[HSE06 hybrid DFT] Au1 Cs1 F4 Rb2 [Imm2, No. 44]: formation energy from the elements = -2.09 eV/atom